Calculated properties

crystal	theory	remark	result
Fm-3m MgO(100) on Pnma SrY2O4(100)	r2SCAN+rVV10 with HSE06 band edges	-	Ev(film) - Ev(substrate) -0.57 eV; Ec(film) - Ec(substrate) 0.82 eV
R-3m Ca2PI(0001) on P-3m1 HfS2(0001)	r2SCAN+rVV10 with HSE06 band edges	-	Ev(film) - Ev(substrate) 1.24 eV; Ec(film) - Ec(substrate) 1.72 eV
rhombohedral InSe (0001)/Bi2Se3 (0001)	r2SCAN+rVV10 with HSE06 band edges	-	Ev(film) - Ev(substrate) 0.13 eV
AgAlS2 (110)/MgSiAs2 (110)	r2SCAN+rVV10 with HSE06 band edges	not checked against measurements	Ev(film) - Ev(substrate) -1.23 eV; Ec(film) - Ec(substrate) 0.20 eV
RbH (100)/InGaO3 (11-20)	r2SCAN+rVV10 with HSE06 band edges	-	Ev(film) - Ev(substrate) 0.97 eV; Ec(film) - Ec(substrate) 1.58 eV
LaOCl (001)/YPO4 (110)	r2SCAN+rVV10 with HSE06 band edges	-	Ev(film) - Ev(substrate) 0.95 eV; Ec(film) - Ec(substrate) -1.32 eV
Ia-3 La2O3(110) on Fddd RuGa2(111)	r2SCAN+rVV10 with HSE06 band edges	-	Ev(film) - Ev(substrate) -4.05 eV; Ec(film) - Ec(substrate) 0.27 eV
SiO2 (001) [P4_12_12]/tetragonal ZrO2 (001)	r2SCAN+rVV10 with HSE06 band edges	-	Ev(film) - Ev(substrate) -0.54 eV; Ec(film) - Ec(substrate) 1.33 eV
SnSe2 (0001)/CsHgF3 (100)	r2SCAN+rVV10 with HSE06 band edges	-	Ev(film) - Ev(substrate) -0.20 eV; Ec(film) - Ec(substrate) -1.27 eV
Rb2HgO2 (001)/BaMoO4 (001)	r2SCAN+rVV10 with HSE06 band edges	-	Ev(film) - Ev(substrate) 2.44 eV; Ec(film) - Ec(substrate) 0.31 eV
CsO (011)/SiGe (110)	r2SCAN+rVV10 with HSE06 band edges	-	Ev(film) - Ev(substrate) -0.69 eV; Ec(film) - Ec(substrate) 1.53 eV
ZnO (10-10)/RbAlF4 (100)	r2SCAN+rVV10 with HSE06 band edges	-	Ev(film) - Ev(substrate) 2.41 eV; Ec(film) - Ec(substrate) -4.73 eV
CdSnP2 (100)/CuAlTe2 (001), lattice match 2	r2SCAN+rVV10	not checked against measurements	Ev(film) - Ev(substrate) -0.84 eV; Ec(film) - Ec(substrate) -1.57 eV
Na2S (110)/Cu2CdSnTe4 (001)	r2SCAN+rVV10 with HSE06 band edges	-	Ev(film) - Ev(substrate) -1.42 eV; Ec(film) - Ec(substrate) 1.65 eV
R-3m Ge4As2Te7(0001) on Fm-3m SrF2(111)	r2SCAN+rVV10 with HSE06 band edges	-	Ev(film) - Ev(substrate) 4.85 eV
LaCuO2 (01-12)/GaSb (100)	r2SCAN+rVV10 with HSE06 band edges	-	Ev(film) - Ev(substrate) -2.51 eV; Ec(film) - Ec(substrate) 0.69 eV
Ia-3 La2O3(110) on P31c Ge3N4(10-10)	r2SCAN+rVV10 with HSE06 band edges	-	Ev(film) - Ev(substrate) -1.13 eV; Ec(film) - Ec(substrate) -0.04 eV
cubic PbTiO3 (110)/P (010)	r2SCAN+rVV10 with HSE06 band edges	-	Ev(film) - Ev(substrate) -2.49 eV; Ec(film) - Ec(substrate) -0.18 eV
Gd2Sn2O7 (110)/BaMgF4 (010)	r2SCAN+rVV10 with HSE06 band edges	4f levels left out	Ev(film) - Ev(substrate) 2.54 eV; Ec(film) - Ec(substrate) -2.37 eV
AlInAs2 (100) [zincblende (110)]/CdSnAs2 (110)	r2SCAN+rVV10 with HSE06 band edges	not checked against measurements	Ev(film) - Ev(substrate) -0.32 eV; Ec(film) - Ec(substrate) 0.89 eV
CuInS2 (103)/CuGaS2 (103)	r2SCAN+rVV10 with dielectric-dependent hybrid r2SCAN band edges	not checked against measurements	Ev(film) - Ev(substrate) 0.14 eV; Ec(film) - Ec(substrate) -0.99 eV
InGaP2 (112) [zincblende (110)]/ZnSnAs2 (110), lattice match 3	r2SCAN+rVV10 with dielectric-dependent hybrid r2SCAN band edges	not checked against measurements	Ev(film) - Ev(substrate) -0.52 eV; Ec(film) - Ec(substrate) 0.75 eV
I-42d ZnSnAs2(110) on F-43m ZnSe(110)	r2SCAN+rVV10	not checked against measurements	Ev(film) - Ev(substrate) 0.88 eV; Ec(film) - Ec(substrate) -0.62 eV
CuBSe2 (101)/c-BN (110)	r2SCAN+rVV10 with HSE06 band edges	-	Ev(film) - Ev(substrate) 3.10 eV; Ec(film) - Ec(substrate) -0.35 eV